- isolated slab with 6 metal-atom layers built from bulk antipolar Pbca ZrO2 in the (100) orientation, indexing cell 10.1 Å × 5.3 Å × 5.1 Å, HCl uptake of 2 per 27 Å² per side: HSE06 on r2SCAN+rVV10 geometries (remark: this method missed its lab check; sensitive to the arrangement of H; the k-mesh can miss a band edge) IP (bulk VBM, average of both sides) 9.66 eV
- isolated slab with 6 metal-atom layers built from bulk antipolar Pbca HfO2 in the (100) orientation, indexing cell 10.0 Å × 5.2 Å × 5.0 Å, H2O uptake of 4 per 26 Å² per side: r2SCAN+rVV10 (remark: not checked against measurements; some molecules are loosely bound and turn easily; sensitive to the arrangement of H; the k-mesh can miss a band edge) average ionization potential of the two surfaces 7.71 eV, electron affinity averaged over both surfaces 2.91 eV, theoretical Eg (counting any surface states) 4.81 eV
- a free-standing (010) film of 6 cation layers cut from monoclinic (P21/c) Hf0.5Zr0.5O2, Hf and Zr in alternate planes, 1×2 cell, bare: HSE06 on r2SCAN+rVV10 geometries (remark: not checked against measurements; the k-mesh can miss a band edge) average ionization potential of the two surfaces 9.02 eV, electron affinity averaged over both surfaces 3.78 eV, theoretical Eg (counting any surface states) 5.24 eV